At the DFT-r2SCAN level, Se substituting for Br (site 2 of 3) in CsRbLi2Br4 [Amm2] (1 in 16) shows a total spin magnetic moment of the cell of 1 Bohr magnetons and a largest atomic spin magnetic moment of 0.624 Bohr magnetons. At the DFT-r2SCAN level, O substituting for F in AgTlGeF6 [P312] (16.7% O) shows a total spin magnetic moment of the cell of 1 Bohr magnetons and a largest atomic spin magnetic moment of 0.391 Bohr magnetons. At the r2SCAN+D3(BJ)-ATM level, a S-on-F substitution (6-fold site) in potassium tetrafluorozincate [I4/mmm] (1 out of 20) shows a total spin magnetic moment of the cell of 1 Bohr magnetons and a largest atomic spin magnetic moment of 0.596 Bohr magnetons. At the r2SCAN+D3(BJ) level, a neutral Na vacancy (site 1 of 2) in Na2CdSnO4 [P2/m] (32-atom cell) shows a total spin magnetic moment of the cell of 1 Bohr magnetons and a largest atomic spin magnetic moment of 0.118 Bohr magnetons. At the DFT-PBEsol level, an In-on-Ca substitution in a sheet of CaTlBr3 (1 out of 6) shows a total spin magnetic moment of the cell of 1 Bohr magnetons and a largest atomic spin magnetic moment of 0.339 Bohr magnetons. According to DFT-r2SCAN, an Au-on-Al substitution in gamma′-trinickel aluminide (1 out of 8) (remark: doubtful) has a total spin magnetic moment of the cell of 8.58 Bohr magnetons. At the DFT-PBEsol level, a Ni-on-Sb substitution in Sb2Se2Te [R-3m] (1 out of 26) (remark: doubtful: the moment doesn't fit the electron count, so bands are partly filled on this k-mesh) shows a total spin magnetic moment of the cell of 1.47 Bohr magnetons and a largest atomic spin magnetic moment of 0.894 Bohr magnetons. According to DFT-r2SCAN, a neutral Al vacancy (site 3 of 5) in Ga3Al5As8 [Pm] (32-atom supercell) (remark: doubtful: the moment doesn't fit the electron count, so bands are partly filled on this k-mesh) has a total spin magnetic moment of the cell of 1.37 Bohr magnetons and a largest atomic spin magnetic moment of 0.264 Bohr magnetons. At the DFT (LDA) level, a Bi-on-Si substitution in silicon dichloride [Pnma] (1 out of 8) (remark: doubtful) shows a total spin magnetic moment of the cell of 0.006 Bohr magnetons and a largest atomic spin magnetic moment of 0.001 Bohr magnetons. According to DFT-PBEsol, an Ag-on-Y substitution in thortveitite-type yttrium pyrosilicate (16.7% Ag-doped) has a total spin magnetic moment of the cell of 2 Bohr magnetons and a largest atomic spin magnetic moment of 0.755 Bohr magnetons. At the r2SCAN+rVV10 level, a Si-on-As substitution in K2CaMgAs2 [P-4m2] (1 out of 8) shows a total spin magnetic moment of the cell of 1 Bohr magnetons and a largest atomic spin magnetic moment of 0.450 Bohr magnetons. According to r2SCAN+rVV10, a Rh-on-Pb substitution in rock-salt lead telluride [Fm-3m] (1 out of 16) has a total spin magnetic moment of the cell of 1 Bohr magnetons and a largest atomic spin magnetic moment of 0.538 Bohr magnetons. At the rev-vdW-DF2 level, neutral antisite Li on the Ta sublattice in LiTaCoAl [F-43m] (32-atom supercell) (remark: doubtful: the moment doesn't fit the electron count, so bands are partly filled on this k-mesh) shows a total spin magnetic moment of the cell of 2.708 Bohr magnetons and a largest atomic spin magnetic moment of 0.264 Bohr magnetons. According to DFT-r2SCAN, a neutral B vacancy (site 2 of 2) in Ga2BP3 [P3m1] (48-atom supercell) (remark: doubtful: the moment doesn't fit the electron count, so bands are partly filled on this k-mesh) has a total spin magnetic moment of the cell of 0.556 Bohr magnetons and a largest atomic spin magnetic moment of 0.067 Bohr magnetons. According to DFT-r2SCAN, a neutral Al-on-Y antisite in Y3CoAlS7 [P63] (24-atom cell) has a total spin magnetic moment of the cell of 2 Bohr magnetons and a largest atomic spin magnetic moment of 1.360 Bohr magnetons. At the DFT-r2SCAN level, a neutral Zn vacancy (site 1 of 3) in Mg2Zn5O7 [Imm2] (28-atom supercell) shows a total spin magnetic moment of the cell of 2 Bohr magnetons and a largest atomic spin magnetic moment of 0.381 Bohr magnetons. At the DFT-PBEsol level, a Pb-on-In substitution (site 1 of 2) in YScInN3 [C2] (1 out of 6) (remark: doubtful) shows a total spin magnetic moment of the cell of 0.468 Bohr magnetons and a largest atomic spin magnetic moment of 0.079 Bohr magnetons. At the DFT-PBEsol level, a Na-on-In substitution in hexagonal InGaO3 (1 out of 6) shows a total spin magnetic moment of the cell of 2 Bohr magnetons and a largest atomic spin magnetic moment of 0.199 Bohr magnetons. At the DFT-HSE06 level, Si substituting for Co in Co [Fm-3m] (1 in 27) (remark: doubtful) shows a total spin magnetic moment of the cell of 46.85 Bohr magnetons. At the DFT-PBEsol level, a Ti-on-Sc substitution in Ba2Sc2O5 [P4/mmm] (1 out of 8) (remark: doubtful) shows a total spin magnetic moment of the cell of 0.185 Bohr magnetons and a largest atomic spin magnetic moment of 0.009 Bohr magnetons. According to r2SCAN+D3(BJ)-ATM, a P-on-Te substitution in KMgTlSiTe4 [I222] (1 out of 16) has a total spin magnetic moment of the cell of 1 Bohr magnetons and a largest atomic spin magnetic moment of 0.372 Bohr magnetons. According to DFT-r2SCAN, a Co-on-Pt substitution in HfZr2Pt4Sb4 [Fmm2] (1 out of 12) (remark: doubtful) has a total spin magnetic moment of the cell of 0.291 Bohr magnetons and a largest atomic spin magnetic moment of 0.242 Bohr magnetons. At the DFT-PBEsol level, a Br-on-Se substitution in Cs2Pt3Se4 [Fmmm] (1 out of 16) shows a total spin magnetic moment of the cell of 1 Bohr magnetons and a largest atomic spin magnetic moment of 0.167 Bohr magnetons. According to DFT-PBEsol, a Cd-on-Ge substitution in α-cristobalite germania (12.5% Cd-doped) has a total spin magnetic moment of the cell of 2 Bohr magnetons and a largest atomic spin magnetic moment of 0.378 Bohr magnetons. At the r2SCAN+D3(BJ) level, a neutral Cd vacancy in CdAl2SnO6 [R3] (40-atom supercell) shows a total spin magnetic moment of the cell of 2 Bohr magnetons and a largest atomic spin magnetic moment of 0.371 Bohr magnetons. At the DFT-HSE06 level, Cd substituting for In (site 2 of 2) in Y2ScIn3Se6 [C2/m] (1 in 12) (remark: doubtful) shows a total spin magnetic moment of the cell of 1 Bohr magnetons. According to optB88-vdW, a neutral Sc vacancy (site 3 of 4) in Sc5Al3N8 [P4mm] (32-atom supercell) (remark: doubtful) has a total spin magnetic moment of the cell of 0.186 Bohr magnetons and a largest atomic spin magnetic moment of 0.122 Bohr magnetons. According to DFT (LDA), Ba substituting for Cs in CsCaHF2 [P4/mmm] (1 in 8) (remark: doubtful) has a total spin magnetic moment of the cell of 0.000 Bohr magnetons and a largest atomic spin magnetic moment of 0.000 Bohr magnetons. At the DFT-PBEsol level, Co substituting for Fe in Cs2RbFeF6 [Fm-3m] (1 in 4) shows a total spin magnetic moment of the cell of 19 Bohr magnetons and a largest atomic spin magnetic moment of 4.040 Bohr magnetons. According to DFT-r2SCAN, a Te-on-Br substitution in Li2ClBr [P-4m2] (1 out of 8) has a total spin magnetic moment of the cell of 0.999 Bohr magnetons and a largest atomic spin magnetic moment of 0.443 Bohr magnetons. At the DFT (LDA) level, a N-on-O substitution (site 1 of 2) in K2Zn3O4 [C2/c] (1 out of 16) shows a total spin magnetic moment of the cell of 1 Bohr magnetons and a largest atomic spin magnetic moment of 0.553 Bohr magnetons. At the DFT-r2SCAN level, a Mn-on-Ge substitution in monoclinic indium germanate (1 out of 6) shows a total spin magnetic moment of the cell of 3 Bohr magnetons and a largest atomic spin magnetic moment of 2.427 Bohr magnetons.